{"formula": "Hf1 In1 Zn1", "sg": "P63/mmc, hexagonal", "xc": "WC", "N(E) within ~0.2 eV of EF [states/eV per atom]": 0.377}
{"formula": "S2 Se1 Zn3", "sg": "Immm, orthorhombic", "xc": "r²SCAN", "N(E) within ~0.2 eV of EF [states/eV per atom]": 0.098}